Calculations on Hf2Ru6C (Fm-3m, No. 225) with r²SCAN+SOC yield an enthalpy of formation of -0.38 eV/atom. Calculations on Pd3Ni7 (P-6m2) with DFT (PBEsol) yield an enthalpy of formation of 0.11 eV/atom. With DFT (PBEsol), we obtain for Ag3Cu2 (P4mm, No. 99) an enthalpy of formation of 0.06 eV/atom. With SevenNet-0 (machine-learned potential), we obtain for IrCoCuAl (F-43m, No. 216) an enthalpy of formation of -0.29 eV/atom.